Calculated properties

According to hybrid DFT (HSE06), P on Si's site with added H near the interface of SiO2 on Si(001) (2.7 Å into the Si from interface 1) (remark: one site in one model; includes a wider rearrangement of the stack; not checked against measurements) has a passivation reaction energy (negative if exothermic) exchanging atoms with H2 molecules (Fermi level at mid-gap of Si) of -0.73 eV.